Rb₂Tl₂RhO₆ (C2/m, no. 12) was studied in r²SCAN, where its electric field gradient (EFG) V_zz at rubidium nuclei equals -10.0 ×10²¹ V/m², its EFG asymmetry (Rb) equals 0.14, its Rb NQCC (absolute value) equals 32.4 MHz, its maximum rubidium nuclear quadrupole resonance (NQR) frequency equals 16.2 MHz, its electric field gradient (EFG) V_zz at thallium nuclei equals 19.9 ×10²¹ V/m² and its EFG asymmetry (Tl) equals 0.00.
Within r²SCAN, V₃AlN (Cmcm, no. 63) is found to have a net magnetization of 0.00 μ_B/atom.